Calculated properties

Task: estimate the BEEF-vdW on rescaled rev-vdW-DF2 geometries result for outward diffusion of N at the Nb(110) surface (1.6 N atoms/nm², from its most stable site up to 2.15 Å deep to that on the surface) (remark: the same calculation in rev-vdW-DF2 missed its lab check).
Answer: overall energy barrier without zero-point correction 0.74 eV

Q: What does r²SCAN on HSE06 geometries give for the Ga_i-Ca_Ga complex in β-Ga2O3 (charge +1, spin 1/2, on the Ga site with 6 O at a mean 2.00 Å, about C1 symmetry, nucleus: O with 3 Ga at 1.86 to 1.99 Å, 2.96 Å from the atom with the most spin) (remark: this charge is never the stable one; in a test radical the isotropic part was over 25% off the all-electron value)?
A: The isotropic hyperfine parameter a for ¹⁷O is -88.7 MHz and the uniaxial hyperfine constant b of the oxygen-17 nucleus (A∥ = a + 2b) is -13.4 MHz.

Q: What does HSE06 on r²SCAN+rVV10 geometries give for Sb-doped 2H-WS2 (P63/mmc, 6.25% of S sites substituted, 2.3×10²¹ cm⁻³) (bulk layered crystal, periodic array of neutral dopants, at the undoped r2SCAN+rVV10 lattice, no spin-orbit coupling) (remark: not checked against measurements; unreliable, as the coarse k-mesh may polarize the carriers falsely; its carriers are neither clearly free nor bound)?
A: The magnetic moment per impurity atom is 0.35 μB, the local magnetic moment of Sb is 0.09 μB and the magnetic moment on the nearest neighbors of Sb is 0.09 μB.

Task: estimate the r²SCAN on r²SCAN+rVV10 geometries result for a surface N atom (bonded to 2 H and Si, and to Fe of the adsorbate; donating an H bond to N; level with the adsorbate-free surface's top heavy atom) beside the adsorbed product of the step Fe(CO)5 → Fe(CO)4* + CO on β-Si3N4(0001) (6.0 NH2/nm², 6.0 NH/nm²) (coverage 0.67 per nm²) (remark: the product may have lower forms; less sure, as electrons probably drifted into a level that the hole pulls down).
Answer: atoms-in-molecules (AIM) charge on N with the core vacancy present and its charge counted -1.43 e

Task: estimate the binary-encounter-Bethe (BEB) theory on G0W0 levels//ωB97X-D3(BJ) result for gaseous BCl2(AsH3) (name: (arsine)dichloroboron) (remark: not checked against measurements).
Answer: Maxwellian-averaged ionization rate coefficient at an electron temperature of 2 eV 9.5e-16 m³/s, Maxwellian-averaged ionization rate coefficient at an electron temperature of 3 eV 5.2e-15 m³/s, Maxwellian-averaged ionization rate coefficient at an electron temperature of 5 eV 2.7e-14 m³/s and Maxwellian-averaged ionization rate coefficient at an electron temperature of 10 eV 1.2e-13 m³/s

Q: What does r²SCAN on HSE06 geometries give for In on Ge's site next to a vacancy of Ge in diamond-cubic Ge [Fd-3m] (at the measured lattice, charge -2, spin 1/2, about C2h symmetry, nucleus: Ge with 4 Ge at 2.45 to 2.49 Å, 4.61 Å from the atom with the most spin, mean of 2 alike) (remark: probably depends on the cell's size; sensitive to the k-mesh)?
A: The spin density integrated over the atom's Voronoi cell is -0.001 electrons.

Q: What does r²SCAN+rVV10 give for the etch step (*Ge)2(*GeH)Si(OH) + H2O(g) → (*Ge)2Si(OH)2 + *GeH2 (H2O breaking the Si-Ge dimer bond) on (100) surface of Si0.5Ge0.5 whose dimers each carry OH on silicon and H on germanium, on alternate sides of the row (at the Si that starts bonded to O at 1.66, Ge at 2.39, Ge at 2.39 and Ge at 2.46 Å, whose 2.46 Å bond breaks, 1.22 nm² cell) (remark: one random arrangement of the alloy)?
A: The change in zero-point energy from the adsorbed reactant to the transition state is -0.05 eV, the zero-point energy correction to the TS energy with respect to the isolated reactants is 0.06 eV, the zero-point contribution to the adsorption energy of the reactant is 0.11 eV and the ZPE correction to the reaction energy (separated reactants → product) is 0.00 eV.

Task: estimate the LC-ωPBE-D3(BJ)/SMD//B3LYP-D4 result for aqueous-phase Ti–N bond scission by Cl⁻ in the model cluster Ti(OH)3-NHTi(OH)3 for the oxidised surface of titanium nitride (3 further explicit waters, etchant at 1 mol/L, a path on which the metal first binds the new group) (remark: this method missed its lab check; the metal has fewer neighbors than in many solids, so may react far more easily than its film; the metal may hold too few waters; ωB97M-V's barriers on metals are below measured ones; forms with a further bridge, which can be much lower, were left out).
Answer: effective activation Gibbs energy at 25 °C (maximum rise above the lowest preceding minimum, reactants included) 37.6 kJ/mol and base-10 logarithm of the per-bond Eyring rate in s⁻¹ at 25 °C and an etchant concentration of 1 mol L⁻¹ 6.2

Q: What does spin-polarized r²SCAN+rVV10 on geometries relaxed without spin give for a shorted capacitor of wurtzite Al0.67Sc0.33N (0001) on Pt(111) and under Pd(111) (8 cation planes thick, ordered alloy with zigzag chains of the rarer cation, fcc Pt and fcc Pd strained to fit the film, abrupt single-domain model, polarized toward the top interface) (remark: the same calculation in HSE06 missed its lab check)?
A: The electron Schottky barrier height with polarization pointing away from the interface is 1.82 eV, the Schottky barrier for electrons ΦBn (P toward the contact) is 1.78 eV, the hole barrier height for polarization directed away from the interface is 1.45 eV and the Φp (P pointing toward the interface) is 1.49 eV.

Q: What does r²SCAN+rVV10 give for atomic N adsorbed on Cu(100), with half a layer of Cl in fourfold hollows (c(2×2)) (coverage 0.99 per nm²)?
A: The shortest bond length between an N atom of the adsorbate and an Cu atom of the surface is 1.89 Å.

Q: What does r²SCAN on r²SCAN+rVV10 geometries give for a C atom (bonded to H and 2 C, and to Mo of the surface; C-C 1.44 to 1.45 Å, C-surface Mo 2.61 Å) of intact adsorbed NiCp2 on clean Mo(110) (coverage 0.89 per nm²) (remark: partly dissociated, with a bond stretched by over 18%; at best metastable, as a reacted form is lower)?
A: The Bader atomic charge q(C) in the electronic ground state is -0.21 e, the atoms-in-molecules (AIM) charge on C with the core vacancy present and its charge counted is -1.24 e and the increase in the adsorbate's Bader electron population with the core hole (an overestimate of the charge transfer) is 0.84.

Task: estimate the PBEsol on HSE06 geometries result for the N_O-Al_Ge complex in alpha-quartz GeO2 [P3121, no. 152] (charge +1, spin 1/2, about C1 symmetry, nucleus: O with 1 N at 1.33 Å and 1 Ge at 1.88 Å, part of the defect, 1.33 Å from the atom with the most spin).
Answer: isotropic hyperfine parameter a for ¹⁷O -15.5 MHz, uniaxial hyperfine constant b of the oxygen-17 nucleus (A∥ = a + 2b) -51.9 MHz, quadrupolar coupling constant χ of oxygen-17 -11.7 MHz and spin density integrated over the atom's Voronoi cell 0.305 electrons

Q: What does r²SCAN+rVV10//rev-vdW-DF2 give for the reaction Ta((CH3)3CN)(N(CH3)2)3(NH3)* → Ta((CH3)3CN)(N(CH3)2)2(NH3)* + N(CH3)2* on N-terminated ε-TaN(10-11) (remark: the same calculation in rev-vdW-DF2 missed its lab check; a pose with a barely broken bond is lower)?
A: The Ea from the adsorbed reactant is 0.01 eV.

Task: estimate the ωB97X-D3(BJ) result for gaseous PtMe3(NH2)⁺ (doublet, cation of: amidotrimethylplatinum).
Answer: zero-point vibrational energy (ZPVE) 3.676 eV

Task: estimate the rev-vdW-DF2 result for the reaction CpH* → (Cp)* + H* on Mo/Si-terminated tetragonal MoSi2(110) (remark: not checked against measurements).
Answer: reaction energy with each species adsorbed separately 0.39 eV

Task: estimate the r²SCAN+rVV10 result for an adsorbed Pt monomer on the half-monolayer (2×1) phase of O on W(110) (O in threefold hollow sites) (unreacted with the surface) (remark: this method missed its lab check).
Answer: energy released on adsorbing a free atom from vacuum (positive if exothermic) 5.81 eV